Calculated properties

rev-vdW-DF2 predicts that interstitially dissolved nitrogen just under the stepped (10$\bar{1}$5) face of ruthenium (least strongly bound atom of the N adlayer (4.9 nm⁻², 5 per cell), lowest-energy site at a depth of up to 2.15 Å, other adatoms remaining on the surface) has a N height above the topmost atoms of the clean surface of -1.01 Å, a N–Ru NN distance of 1.86 Å, a d(N–N) to the nearest other atom of the adlayer of 3.12 Å and a Bader net atomic charge Q(N) of -0.92 e.